First-principles data

Hf0.5Zr0.5O2 (Pca2₁) doped with Ce at 6.25% of the cation sublattice, clamped to the polar phase's (111) plane at +1% biaxial strain, in its own lowest orientation, one quasi-random Hf15Zr15Ce2O64 cell by PBEsol (remark: not checked against measurements) -> energy relative to the polar Pca21 film 0.0 meV per formula unit
antipolar Pbca-Hf0.5Zr0.5O2 with 6.25% of the host cations replaced by lanthanum and 1.56% of the oxygen sites left vacant to compensate, clamped to the polar phase's (001) plane at -2% biaxial strain, in its own lowest orientation, one quasi-random Hf15Zr15La2O63 cell by PBEsol (remark: not checked against measurements) -> energy relative to the polar Pca21 film -34.6 meV per formula unit
Hf0.5Zr0.5O2 (Pca2₁) doped with Ge at 6.25% of the cation sublattice, clamped to the polar phase's (001) plane at -2% biaxial strain, in its own lowest orientation, one quasi-random Hf15Zr15Ge2O64 cell by r2SCAN+rVV10 (remark: not checked against measurements) -> energy relative to the polar Pca21 film -9.5 meV per formula unit
antipolar Pbca-ZrO2 with 6.25% of the host cations replaced by scandium and 1.56% of the oxygen sites left vacant to compensate, clamped to the polar phase's (001) plane at -1% biaxial strain, in its own lowest orientation, one quasi-random Zr30Sc2O63 cell by PBEsol (remark: not checked against measurements) -> energy relative to the polar Pca21 film -12.4 meV per formula unit
antipolar o-HfO2 (Pbca) with Ce substituted at 6.25% of the cation sites, clamped to the polar phase's (111) plane at +2% biaxial strain, in its own lowest orientation, one quasi-random Hf30Ce2O64 cell by r2SCAN+rVV10 (remark: not checked against measurements) -> energy relative to the polar Pca21 film -9.3 meV per formula unit
polar orthorhombic (Pca21) ZrO2 with Ti on 6.25% of the cation sites, clamped to the polar phase's (001) plane at -1% biaxial strain, in its own lowest orientation, one quasi-random Zr30Ti2O64 cell by HSE06 on r2SCAN+rVV10 geometries (remark: not checked against measurements) -> energy relative to the polar Pca21 film 0.0 meV per formula unit
ZrO2 (Pca2₁) doped with Ge at 6.25% of the cation sublattice, clamped to the polar phase's (001) plane at -1% biaxial strain, in its own lowest orientation, one quasi-random Zr30Ge2O64 cell by LDA (remark: not checked against measurements) -> energy relative to the polar Pca21 film 0.0 meV per formula unit
Y-doped tetragonal (P42/nmc) Hf0.5Zr0.5O2 with Y on 6.25% of cation sites and compensating vacancies on 1.56% of O sites, clamped to the polar phase's (001) plane at 0% biaxial strain, in its own lowest orientation, one quasi-random Hf15Zr15Y2O63 cell by r2SCAN+rVV10 (remark: this method missed its lab check; the tetragonal cell is distorted, and is tetragonal only on average) -> energy relative to the polar Pca21 film 28.2 meV per formula unit